Computed values

Compound	Case	Method	Remark	Result
H segregated at the Σ5 (210)[001] symmetric tilt grain boundary in bcc Mo	one segregated atom for every 0.89 nm² of boundary	RPBE	only its sign in r2SCAN was checked against measurements	Rice-Wang change in the work of separation per solute atom (negative if embrittling) (solute at its most stable site on either fracture surface) -0.68 eV
Pd at the Σ3 symmetric tilt boundary with (112) boundary plane and [1-10] tilt axis in fcc Cu	one segregated atom for every 0.63 nm² of boundary	RPBE	only its sign in r2SCAN was checked against measurements	Rice-Wang change in the work of separation per solute atom (negative if embrittling) (solute at its most stable site on either fracture surface) 0.01 eV
N at the (11-24)[1-100] symmetric tilt grain boundary in hcp Ru	one solute atom per 0.65 nm²	r²SCAN	only its sign was checked against measurements; the host has moments that may be an artifact	Rice-Wang change in the work of separation per solute atom (negative if embrittling) (solute at its most stable site on either fracture surface) -0.93 eV; change in the work of separation per area (solute at its most stable site on either fracture surface) -0.23 J/m²